First-principles data

Crystal, Case, Theory, Remark, Lowest segregation energy relative to the same kind of site in bulk NiAl (negative if bound) [eV]
substitutional Cl on the Ni site at the Σ5(210)[001] symmetric tilt grain boundary of CsCl-type NiAl, solute coverage 1.36 atoms/nm², r2SCAN meta-GGA, not checked against measurements, -1.43